Computed values

Crystal	Symmetry	System	Functional	Result
Co₂₁GaCrB₆	Fm3̄m	randomly mixed alloy	DFT (r2SCAN)	mean nearest neighbour distances (Co–Ga) 2.38 Å; mean nearest neighbour distances (Co–Cr) 2.35 Å
VSn₂	Fddd	(001) surface plane, terminated by Sn over V and, on the other side, terminated by 2 Sn over Sn and 2 V	DFT (r2SCAN)	mean surface energy 0.84 J/m²; mean tensile surface stress averaged over directions 1.0 N/m
Sn(SCN)F	Pnma	(010) surface plane, terminated by Sn(SCN)F over Sn(SCN)F	r2SCAN+rVV10	tensile surface stress averaged over directions 0.0 N/m
Na2ZnS2	Ibam	(101) surface, ending in Na over S, from the bulk band edges	DFT (r2SCAN)	electron affinity 2.46 eV